crystal; system; functional; remark; log10 k_f(200 °C) in s⁻¹; log10 k_f(300 °C) in s⁻¹; log10 k_f(400 °C) in s⁻¹; base-10 logarithm of the per-site reverse rate constant in s⁻¹ at 300 °C and unit coverages
surface reaction N2H4(ads) → 2 NH2(ads) on Rh(211) with 1.7 preadsorbed Cp ligands per nm²; lateral cell area: 1.78 nm²; harmonic transition-state theory on optB88-vdW//rev-vdW-DF2; "the same calculation in rev-vdW-DF2 missed its lab check on clean surfaces' barriers; the search may have missed a lower arrangement of the layer"; 11.0; 11.4; 11.7; -9.3